Calculated properties

formula & space group & system & theory & remark & result \\
\hline
KN3 & R-3m & +6.75% shear strain between [1-100] and [11-20] & PET-OMat-S+D3(BJ) (machine-learned potential) & - & energy relative to the unstrained cell 1.543 meV/atom; shear stress 0.330 GPa \\
orthorhombic Al4NiRhRu2 & No. 25 & -1% axial strain in the [100] direction & MACE-MPA-0 (machine-learned potential) & - & energy relative to the unstrained cell 1.037 meV/atom; uniaxial stress, positive in tension -2.549 GPa \\
Föppl-structure lithium peroxide & - & -0.5% axial strain in the [11-20] direction & PBEsol & - & energy relative to the unstrained cell 0.156 meV/atom; uniaxial stress, positive in tension -0.774 GPa \\
monoclinic niobium diphosphide & No. 12 & +1.2% axial strain in the [010] direction & optB88-vdW & - & energy relative to the unstrained cell 1.542 meV/atom; uniaxial stress, positive in tension 2.459 GPa \\
wurtzite AlP & P63mc & +1% biaxial strain in the (0001) plane & PBEsol & - & energy relative to the unstrained cell 2.367 meV/atom; mean in-plane stress, positive in tension 1.841 GPa \\
rhombohedral ZrSnCl6 & No. 148 & +1.6% strain along the [0001] axis, no transverse cell relaxation & PBEsol & - & energy relative to the unstrained cell 0.640 meV/atom; uniaxial stress, positive in tension 0.461 GPa \\
Cs2NaInI4 & P2/m & +1% biaxial strain in the (001) plane & LDA & - & energy relative to the unstrained cell 0.386 meV/atom; mean in-plane stress, positive in tension 0.142 GPa \\
monoclinic Y2MgF8 & No. 12 & +3% strain along the [010] axis, no transverse cell relaxation & PET-OMat-S (machine-learned potential) & - & energy relative to the unstrained cell 6.970 meV/atom; uniaxial stress, positive in tension 5.350 GPa \\
orthorhombic silver aluminate & No. 33 & +2.4% shear deformation between [001] and [010] & r²SCAN & - & energy relative to the unstrained cell 0.858 meV/atom; shear stress 0.904 GPa \\
orthorhombic ordered Hg0.25Cd0.75O & No. 47 & +3% strain along the [010] axis, no transverse cell relaxation & r2SCAN+D3(BJ)+SOC & - & energy relative to the unstrained cell 6.910 meV/atom; uniaxial stress, positive in tension 5.323 GPa \\
B20 PtAl & P213 & +1.6% biaxial strain in the (111) plane & CHGNet 0.3.0 (machine-learned potential) & - & energy relative to the unstrained cell 2.743 meV/atom; mean in-plane stress, positive in tension 1.920 GPa \\
Sn3Ge2S10 & P-3m1 & -0.8% biaxial strain in the (0001) plane & rev-vdW-DF2 & - & energy relative to the unstrained cell 1.253 meV/atom; mean in-plane stress, positive in tension -1.165 GPa \\
monoclinic ZrLiNaSe3 & No. 12 & +1.6% biaxial strain in (001), no Poisson relaxation & r²SCAN & - & energy relative to the unstrained cell 3.781 meV/atom; mean in-plane stress, positive in tension 1.628 GPa \\
tetragonal barium trisulfide & No. 113 & +1.5% biaxial strain in (001), no Poisson relaxation & r²SCAN & - & energy relative to the unstrained cell 3.012 meV/atom; mean in-plane stress, positive in tension 1.385 GPa \\
cubic perovskite potassium magnesium fluoride & - & +2.25% shear deformation between [001] and [110] & OFR2 & - & energy relative to the unstrained cell 0.961 meV/atom; shear stress 1.102 GPa \\
cubic In4ZnMgO8 & No. 216 & -1.5% axial strain in the [111] direction & r2SCAN+rVV10 & - & energy relative to the unstrained cell 1.741 meV/atom; uniaxial stress, positive in tension -2.915 GPa \\
zinc-blende Si0.5Ge0.5 & No. 216 & +0.75% axial strain in the [110] direction & r²SCAN & - & energy relative to the unstrained cell 0.539 meV/atom; uniaxial stress, positive in tension 1.182 GPa \\
trigonal Ag2SrBaP2 & No. 164 & -1.2% equibiaxial strain in (0001) & PET-MAD-S 1.6 (machine-learned potential) & - & energy relative to the unstrained cell 3.128 meV/atom; mean in-plane stress, positive in tension -1.712 GPa \\
tetragonal AlGa2InSb4 & No. 82 & +3% strain along the [110] axis, no transverse cell relaxation & r2SCAN+SOC & - & energy relative to the unstrained cell 7.840 meV/atom; uniaxial stress, positive in tension 2.670 GPa \\
chalcopyrite AgInS2 & I-42d & +2% uniaxial strain along [100] & r²SCAN & - & energy relative to the unstrained cell 0.773 meV/atom; uniaxial stress, positive in tension 0.518 GPa \\
orthorhombic LiScBaSSe2 & No. 63 & +1% equibiaxial strain in (100) & r2SCAN+D3(BJ)-ATM & - & energy relative to the unstrained cell 1.607 meV/atom; mean in-plane stress, positive in tension 1.097 GPa \\
tetragonal Al3Fe4 & No. 139 & +3% axial strain in the [001] direction & PET-OMat-S (machine-learned potential) & - & energy relative to the unstrained cell 2.551 meV/atom; uniaxial stress, positive in tension 2.191 GPa \\
kesterite-type copper zinc germanium sulfide & - & +3% biaxial strain in (110), no Poisson relaxation & r²SCAN & - & energy relative to the unstrained cell 18.94 meV/atom; mean in-plane stress, positive in tension 5.100 GPa \\
NiSbO2 & C2221 & +2% uniaxial strain along [100] & MACE-MPA-0 (machine-learned potential) & doubtful: it relaxed to a cell whose proportions differ from the given one's by over 8% & energy relative to the unstrained cell 0.732 meV/atom; uniaxial stress, positive in tension 0.705 GPa \\
monoclinic Sn3Pb3SeS5 & No. 8 & +1.5% equibiaxial strain in (100) & r²SCAN & - & energy relative to the unstrained cell 1.871 meV/atom; mean in-plane stress, positive in tension 0.688 GPa \\
columbite-type tin dioxide & - & +5.4% shear deformation between [010] and [100] & MACE-MPA-0+D3(BJ) (machine-learned potential) & - & energy relative to the unstrained cell 12.24 meV/atom; shear stress 6.016 GPa \\
rhombohedral copper(III) fluoride & No. 167 & -1.2% equibiaxial strain in (10-10) & r²SCAN & - & energy relative to the unstrained cell 1.109 meV/atom; mean in-plane stress, positive in tension -1.321 GPa \\
CsCl-type rhodium aluminide & - & +1% axial strain in the [110] direction & PET-OMat-S (machine-learned potential) & - & energy relative to the unstrained cell 1.014 meV/atom; uniaxial stress, positive in tension 2.429 GPa \\
chalcopyrite cadmium tin arsenide & No. 122 & +2% axial strain in the [110] direction & LDA & - & energy relative to the unstrained cell 2.431 meV/atom; uniaxial stress, positive in tension 1.426 GPa \\
tetragonal ordered Sn0.3Si0.7 & No. 119 & +3% strain along the [110] axis, no transverse cell relaxation & HSE06 & - & energy relative to the unstrained cell 8.196 meV/atom; uniaxial stress, positive in tension 3.662 GPa \\
monoclinic AgCuGeS2Te & No. 8 & +3% equibiaxial strain in (010) & r²SCAN & - & energy relative to the unstrained cell 13.90 meV/atom; mean in-plane stress, positive in tension 3.142 GPa \\
Hf4IrAu & P4/mmm & +3% uniaxial strain along [001] & PET-OMat-S (machine-learned potential) & - & energy relative to the unstrained cell 5.079 meV/atom; uniaxial stress, positive in tension 2.644 GPa \\